DFT results

LDA predicts that BrPV [P-6m2, #187] has a formation energy per atom of -0.48 eV/atom.
PBEsol predicts that As4Ca3SrZn2 [Amm2, #38] has a formation energy per atom of -0.79 eV/atom.
r2SCAN predicts that ThRu2Ga2 [I4/mmm] has a formation energy per atom of -0.57 eV/atom.
PBEsol predicts that LaNO2Ti [I2_12_12_1, #24] has a formation energy per atom of -2.84 eV/atom.